Computed values

| crystal | symmetry | case | method | remark | relaxation volume (charge state -1, electron reservoir at the VBM) [Å^3] | relaxation volume for q = -1, EF at the CBM [Å^3] | gradient of formation energy against tensile biaxial strain, (001) plane, charge -1, p-type limit (EF at VBM) [meV/%] | first derivative of the defect formation energy with respect to tensile strain, [100] uniaxial stress, q = -1, Fermi level pinned at the top of the valence band [meV/%] |
|---|---|---|---|---|---|---|---|---|
| InGaZnO4 (indium gallium zinc oxide) | P2/m, no. 10 | fluorine interstitial (F_i), ordered cations, ground-state configuration in each charge state | DD-r2SCAN | not checked against measurements | 5.9 | 2.3 | -211 | -44 |